DFT results

- W2CrSe4Te2 (P3m1): PBEsol+DMFT calculated band gap E$_g$ 0.43 eV
- V4InC2As (P-6m2): PBEsol V/N 12.2 A^3/atom
- Al3GaPAs3 (Cm): PBEsol (remark: doubtful) m$_e$* 0.33 mₑ
- LaCoGaSi (Cmcm, No. 63): r2SCAN ΔE$_f$ -0.60 eV/atom
- MnIrZn$_4$ (Immm, No. 71): PBEsol (remark: not the ground state; without LO-TO splitting) highest optical phonon frequency at Γ 257 cm^-1
- PbRuO$_3$ (P2$_1$/m, No. 11), P = 2 GPa: LDA (remark: doubtful) harmonic mean of the directional hole effective masses 1.636 mₑ
- Cs2LuInI6 (P4/mmm): MACE-MPA-0 (machine-learned potential) bulk elastic modulus 10 GPa
- URuSb$_2$ (P4/nmm, No. 129): PBEsol+SOC (remark: doubtful) density of electronic states g(E) within roughly 0.2 eV on either side of the Fermi level 1.351 states/eV per atom, largest local spin magnetic moment μ$_{spin}$ 0.587 μB, magnitude of the largest atomic orbital magnetic moment 0.914 μB
- SrCo2GeP (Cm): r2SCAN (remark: doubtful: it includes the strain energy of another functional's geometry) energy relative to the I4mm ordering -3.047 meV atom⁻¹
- SrCa$_2$MoN$_4$ (Pmn2$_1$, No. 31), P = 4 GPa: N12 V/N 14.4 A^3/atom
- Co$_2$Pt$_5$Ni$_3$ (C2/m, No. 12), (001) plane strained biaxially by -0.8%: PBEsol V/N 12.8 A^3/atom
- α-mercury sulfide, (11$\bar{2}$0) plane strained biaxially by +1.5%: HSE06+D3 lattice parameter c 9.763 Å, density 7.424 g/cm3, average nearest-neighbor distance ⟨d$_{NN}$⟩ 2.363 Å, smallest first-neighbour distance of mercury 2.363 Å, distance from Hg to its farthest first-shell neighbor 2.364 Å, out-of-plane strain normal to (11$\bar{2}$0) -0.642 %; vs measured: unstrained HgS (alpha, P3121): density = 8.1 g/cm³ (298 K); unstrained HgS (cinnabar, P3121): a = 4.146, c = 9.497 Å